DFT results

Formula & Symmetry & System & Method & Computed minimum vertical band gap [eV] \\
\hline
Sr2ZnO3 & P-3m1 & on the lattice of Ca2ZnO3 & DFT-HSE06 & 5.040 \\